| Formula | Space group | Case | Method | Remark | Result |
|---|---|---|---|---|---|
| TeSe2 | #5 | +1.6% uniaxial strain along [010], other dimensions held | optPBE-vdW | doubtful: it relaxed to a cell whose proportions differ from the given one's by over 8% | theoretical direct band gap 0.574 eV |
| CsRb2Ir3Te6 | #8 | - | HSE | - | ΔEf -0.68 eV/atom |
| NbVF6 | #139 | +4.5% biaxial strain in the (001) plane | r²SCAN | - | atomic volume 17.7 Å³/atom |
| BiTlF6 | #148 | - | PET-OMat-S (machine-learned potential) | - | atomic volume 20.1 Å³/atom |